Simulation summary

Formula, Space group, Method, Heat of formation [eV per atom]
Pb3GeS4, R-3m, HSE06, -0.44
PbSe₂O₆, "P2₁/c, monoclinic", r2SCAN, -0.84